Simulation summary

1. KMgSb in No. 129: DFT (LDA) (remark: doubtful: it includes the strain energy of another functional's geometry) heat of formation -0.6 eV per atom
2. Al6Ga2GdLa in No. 38: DFT-PBEsol average nearest-neighbor distance around Gd (CN = 16) 3.357 Å
3. BiLi2O6Ta in No. 146: M06-HF computed minimum direct energy gap 9.627 eV
4. CHf2O in No. 129: SevenNet-0 (machine-learned potential) VRH shear modulus G 94.63 GPa, VRH-averaged elastic modulus E 245.3 GPa, c11 338.6 GPa, c12 174.3 GPa, c13 121.2 GPa, c33 306.5 GPa